Simulation summary

We ran r²SCAN on an interstitial Ni atom (Niᵢ) in ordered Zr₀.₅Ti₂.₅N₂ [C2/m] and found that its binding energy E_b of one inserted Ni atom is -1.57 eV, its excess volume of the cell with one added Ni atom over the pristine cell is 11.9 Å³ and its change in total cell magnetisation on addition of one nickel atom is 0.00 μ_B. When BiScS₃ [Pnma] is calculated with HSE06, the calculated minimum direct band gap is 2.23 eV. We ran HSE06 on Mg2HgCdS4 [Pmn21] and found that its calculated band gap is 2.72 eV. When Er₂Tl₃In₃ [Pmmm] is calculated with r²SCAN+rVV10, the modulus of rigidity is 24 GPa and the elastic modulus is 65 GPa. We ran HSE06+D3 on Rb₃K₃Zn₄Sn₃Se₁₃ [R3m] and found that its V/N is 33.9 Å3/atom. When ScAl2 (Fd-3m) is measured, the density is 3.017 g/cm³ (X-ray density). We ran PBEsol on C15 ScAl2 [Fd-3m] and found that its density is 3.08 g/cc, its ΔE vs. competing phases is -20 meV per atom and its DOS(E_F) is 0.63 per eV per atom. When CeAgAs2 [P4/nmm] is calculated with r²SCAN, the E_f is -0.89 eV atom⁻¹. We ran r²SCAN on La₂O₂Te [I4/mmm] and found that its density is 6.47 g/cc, its ΔE vs. competing phases is -220 meV per atom and its cohesive energy is 6.46 eV atom⁻¹. We ran the study of a defect in DD-RSH-CAM (with r²SCAN+rVV10's lattice and size correction) on an interstitial O atom (Oᵢ) in 2H-SnS₂ [P-3m1] and found that its DD-RSH-CAM donor ionization energy is 1.77 eV and its distance of the deepest charge transition level from the closer band edge, calculated with DD-RSH-CAM is 1.01 eV. We ran HSE06 on ordered Mg₀.₅Zn₀.₅S [P-4m2] and found that its calculated minimum direct band gap is 3.85 eV. When the (10-12) face of CaZn₂As₂ [P-3m1] is calculated with r²SCAN+rVV10, the surface energy γ is 0.83 J/m². When Mg3Se2S [Cmc21] is calculated with r²SCAN, the hole self-trapping energy is 0.34 eV and the hole polaron level depth (ε_pol − E_VBM) is 1.69 eV.